Computed values

PBEsol ΔSCF on r2SCAN+rVV10 geometries run on clean (100) surface of germanium with p(2×2) ordering of buckled dimers, Mo atom (bonded to 2 O and 2 Cl, and to Ge of the surface) of intact adsorbed MoO2Cl2, coverage 0.78 × 10¹⁴ cm⁻² (remark: its lab check passed, but had no case like this; its calibration, in a metal, may not carry over; less sure, as electrons probably drifted into a level that the hole pulls down; less sure for a transition metal in a compound) finished: BE(Mo 3d5/2) relative to E_vac of the surface prior to adsorption (single-line experimental calibration) = 235.03 eV
HSE06 on r2SCAN+rVV10 geometries run on an antiparallel bilayer of PtSe2 in AbC AcB stacking, at +2% biaxial strain, sites lettered from the bottom, anions in capitals (remark: not checked against measurements) finished: electrostatic potential offset Δφ of the upper layer relative to the lower (averaged over atomic positions) = 81.0 mV